Simulation summary

compound; space group; case; method; result
Mg1 Sn9 Y2; P4/mmm, #123; Lu(Y), sublattice concentration 1/4; hybrid DFT (HSE06); substitution energy 0.5 eV
Hf2ZrS4Te2; C2/m; sheet, 1 layer; r2SCAN+D3(BJ); cleavage energy 0.3 J m⁻²
Al2 Ga1 N1 P2; Imm2, #44; -; r2SCANh; computed energy gap 1.4 eV
HfGe3O8; P2/m; neutral O vacancy (site 1 of 4), 48-atom cell, from the pure elements; DFT (PBEsol); E_f 4.6 eV